Calculations on ordered Ta0.2Nb0.8C (Immm, #71) with r2SCAN, intrinsic part, bands filled at 300 K yield a σSH (r2SCAN) of -122 ħ/e S/cm.

Calculations on NaZnAl (Imma, #74) with r2SCAN, intrinsic part, bands filled at 300 K yield a σSH (r2SCAN) of 18 ħ/e S/cm.